Compound; Symmetry; System; Functional; Remark; Result; experiment
ordered Ta0.125Nb0.875; #139; neutral interstitial nitrogen, 32 atoms/cell; r²SCAN; -; DOS near EF (about ±0.4 eV) 1.193 states/eV per atom; -
MnPt4PdAs; #123; neutral palladium self-interstitial, 28 atoms per supercell, pure elements as reference; PBEsol; -; formation enthalpy 1.44 eV; -
Pb3CdSSe3; #44; -; r²SCAN+rVV10; -; E_f -0.63 eV/atom; -
C15 TaCo2; #227; ruthenium-on-tantalum substitution, 1 of 8 replaced; r²SCAN; -; ΔE_sub -0.13 eV; -
cadmium diarsenide (CdAs2); #92; -; HSE06; -; computed band-gap energy 1.47 eV; CdAs2 (I4122): band gap 1.0 eV (298 K)
InB4PSb4; #82; neutral antimony self-interstitial, 30 atoms per supercell, pure elements as reference; N12; doubtful: it includes the strain energy of another functional's geometry; formation enthalpy 3.51 eV; -
MnPd4; I4/m; (110) surface, 12.9 Å film; r²SCAN; not the ground state; "DOS near EF (about ±0.2 eV) 0.851 states/eV per atom; spin polarisation near the Fermi level -27.01 %; highest spin moment of any atom 4.327 μB"; -
YBiO2I2; -; Br substituting for I (next to 1 Bi, 4 I, 4 O and 4 Y) in a sheet, 1 in 8; PBEsol; doubtful; electron affinity 4.20 eV; -